Within PET-OMat-S (machine-learned potential), SrNi2In2 [No. 139] (remark: without LO-TO splitting) is found to have a top optical phonon of 218 cm-1.

Within PBEsol, Cu2ZnTiS2Se2 [Fmm2] is found to have a volume of 19.8 Å³/atom.